{"compound": "H interstitial near the interface of pseudomorphic Al₀.₂₅Ga₀.₇₅As with GaAs(001)", "system": "5.6 Å into the Al0.25Ga0.75As from interface 1, bonded to 1 As + 1 Ga at charge +1, bonded to 1 Al at charge -1", "method": "DFT (r2SCAN)", "remark": "one site in one model; shallow levels aren't counted", "stable charge with the Fermi level at the VBM of GaAs [e]": 1, "stable charge with the Fermi level at the CBM of GaAs [e]": -1}
{"compound": "As_2O≡Ga• centre near the interface of Al₂O₃ on Ga-terminated GaAs(001)", "system": "0.5 Å into the GaAs from interface 2, the lower cation-terminated (001) face of GaAs against Al2O3", "method": "HISS", "remark": "one site in one model; shallow levels aren't counted", "stable charge with the Fermi level at the VBM of GaAs [e]": 1, "stable charge with the Fermi level at the CBM of GaAs [e]": -1}